Q: What does HSE06 give for AgHg2ScSe3S [Cm]?
A: The cell volume per atom is 27.7 Å^3/atom.

Q: What does r²SCAN give for CdZnS2 [Pmn21, orthorhombic]?
A: The cell volume per atom is 22.3 Å^3/atom.

Q: What does r²SCAN give for CaLa2CSn [P4/mmm]?
A: The cell volume per atom is 27.4 Å^3/atom.

Q: What does PBEsol+U give for CuAl3As2Se2 [P-4m2, tetragonal]?
A: The cell volume per atom is 22.3 Å^3/atom.

Task: estimate the GGA-PBEsol result for NaZnAs [P63mc, hexagonal].
Answer: cell volume per atom 18.8 Å^3/atom

Task: estimate the HSE06+D3(BJ) result for Al2B [P63/mmc, hexagonal].
Answer: cell volume per atom 14.8 Å^3/atom

Task: estimate the PET-OMat-S (machine-learned potential) result for AgCu2AlO4 [I-42m, tetragonal].
Answer: cell volume per atom 11.6 Å^3/atom

Q: What does r²SCAN give for MgBeSn2As4 [I-4, tetragonal]?
A: The cell volume per atom is 24.8 Å^3/atom.